Calculated properties

compound  symmetry  system  functional  remark  electron work function [eV]
NiMn (101̄0)  R3̄m  3.5 Å film  DFT (PBE)  doubtful  4.22
WAs  P63mc  (10-10) surface, 10.5 Å film  DFT (PBE)  -  4.35